DFT results

Al4PAs2Sb (P-42m), uniaxially strained by +2.4% along [110] by r²SCAN -> lowest optical phonon at the zone centre (negative if imaginary) 94.23 cm⁻¹, mean lattice thermal conductivity at 300 K 42.72 W/(m K), lattice thermal conductivity across the c axis at 300 K 42.21 W/(m K), lattice thermal conductivity along the c axis at 300 K 43.74 W/(m K), mean lattice thermal conductivity at 300 K with a single isotope of each element 43.73 W/(m K)
KCdP (P63/mmc) by PET-OMat-S (machine-learned potential) -> lowest optical phonon at the zone centre (negative if imaginary) 42.99 cm⁻¹
BSi2As (I-42d), -0.5% biaxial strain in the (100) plane by MACE-MPA-0 (machine-learned potential) -> lowest optical phonon at the zone centre (negative if imaginary) 95.58 cm⁻¹
LiCaN (P42/mmc) by GGA-PBEsol -> lowest optical phonon at the zone centre (negative if imaginary) 180.3 cm⁻¹
MnCo (Pm-3m), +2.4% (110) biaxial strain by r²SCAN -> lowest optical phonon at the zone centre (negative if imaginary) 246.8 cm⁻¹
Ti2SiGeO8 (I-4m2), at the lattice parameters of Hf2SiGeO8 by SevenNet-0 (machine-learned potential) -> lowest optical phonon at the zone centre (negative if imaginary) -135.8 cm⁻¹
TlSe-type In0.5Ga0.5Te, at 1 gigapascals by GGA-PBEsol (remark: doubtful) -> lowest optical phonon at the zone centre (negative if imaginary) -49.87 cm⁻¹
RbYRuH6 (F-43m) by r²SCAN -> lowest optical phonon at the zone centre (negative if imaginary) 63.23 cm⁻¹, mean electronic relative permittivity 4.858, long-wavelength refractive index (mean over directions) 2.204, birefringence (extraordinary less ordinary index) 0.000